## amorphous SiO2 with 4.1 OH per nm², MoCl5 adsorbed on a full inhibitor layer of (dimethylamino)trimethylsilane (bound by SiMe3(NMe2) + H* → SiC3H9* + C2H7N; 2.8 per nm²), 1.45 nm² cell, gas at 10 Pa
transition-state theory on r²SCAN+rVV10 results
remark: not checked against measurements; one patch of a glass that a learned potential made; the slab has a lower form; with estimated vibrations
log10 of the equilibrium fractional coverage of the molecular (non-dissociated) precursor state at 400 °C, ignoring its reactions: -9.3